First-principles data

## RhCoPt2 (space group C2/m), +1% uniaxial strain along [001]
SevenNet-l3i5 (machine-learned potential) results
energy relative to the unstrained cell: 0.841 meV/atom
uniaxial stress, positive in tension: 1.869 GPa

## chalcopyrite cadmium silicon diarsenide, +4.5% equibiaxial strain in (001)
PBE+D3(BJ) results
energy relative to the unstrained cell: 21.14 meV/atom
mean in-plane stress, positive in tension: 2.949 GPa

## 2H-SnS2 (space group P-3m1), +3% shear strain between [11-20] and [1-100]
PBE0 results
calculated smallest direct gap: 3.162 eV
lab value: unstrained SnS2 (CdI2 type, P-3m1): smallest direct gap = 2.88 eV (single crystal, forbidden direct transitions, optical absorption)

## cubic perovskite barium ruthenium trioxide
AM05 results
remark: doubtful
longitudinal speed of sound in a polycrystal: 6.298 km/s
transverse speed of sound in a polycrystal: 3.498 km/s
elastic Debye temperature: 497.4 K

## ZrO2 (space group P42/nmc), -1% biaxial strain in the (001) plane
GW (G₀W₀@PBE) results
calculated smallest direct gap: 5.662 eV
lab value: ZrO2 (tetragonal, P42/nmc): smallest direct gap = 5.87 eV (film, nanostructure, 5 nm layers in Al2O3 nanolaminate, Al2O3 absorption subtracted, optical transmission and reflection)

## Mg4MnS5 (space group P3m1, trigonal)
DFT (PBE) results
density: 2.267 g/cm³
mean distance to the nearest neighbour: 2.452 Å
lattice constant a: 4.044 Å
lattice constant c: 32.33 Å
mean distance from the Mg site to its 4 nearest neighbours: 2.464 Å

## MnW (space group Cmmm, orthorhombic)
DFT (PBE) results
lattice constant a: 3.137 Å
lattice constant b: 4.318 Å
lattice constant c: 4.105 Å
density: 14.26 g/cm³
mean distance to the nearest neighbour: 2.583 Å
shortest distance from W to another atom: 2.583 Å

## Pb2HfTiO6 (space group Pmm2)
DFT (PBE) results
energy of formation: -2.5 eV per atom

## NbTaCN (space group P3m1, trigonal)
DFT (PBEsol) results
energy of formation: -0.8 eV per atom

## TiZrSiGe (space group Pmm2, orthorhombic)
r2SCAN meta-GGA results
remark: doubtful
mean Fermi velocity: 3.697 10⁵ m/s

## Cr2LaBO6 (space group R32, rhombohedral)
DFT (PBE) results
remark: not the ground state
density: 5.394 g/cm³
mean distance to the nearest neighbour: 1.758 Å
lattice constant a: 5.061 Å
lattice constant c: 14.56 Å
mean distance from the Cr site to its 6 nearest neighbours: 2.055 Å

## Pb2FeNbO6 (space group P4/mmm), +1.2% biaxial strain in the (001) plane
DFT (PBE) results
remark: not the ground state
net moment: 0.4 μB per atom